Computed values

Pca2_1 Hf0.5Zr0.5O2 (001) slab in vacuum (6 cation layers), clean slab, c as the polar axis, Hf layers alternating with Zr layers, sides named by the initial, as-cut polarization by LDA on r2SCAN+rVV10 geometries (remark: not checked against measurements) => bulk energy difference ΔE, parent phase minus monoclinic (P21/c) phase 43.9 meV per cation
a free-standing (112) film of 8 cation layers cut from tetragonal (P42/nmc) HfO2, indexed on a 3.6 × 3.6 × 5.2 Å cell, with 3 × (O added as a peroxide) on each face per 36 Å² cell by r2SCAN on r2SCAN+rVV10 geometries (remark: not checked against measurements) => bulk energy difference ΔE, parent phase minus monoclinic (P21/c) phase 147.5 meV per cation
a free-standing (101) film of 8 cation layers cut from non-polar orthorhombic (Pbcn) ZrO2, indexed on a 5.0 × 5.6 × 5.2 Å cell, bare by r2SCAN+rVV10 (remark: not checked against measurements) => bulk energy difference ΔE, parent phase minus monoclinic (P21/c) phase 142.5 meV per cation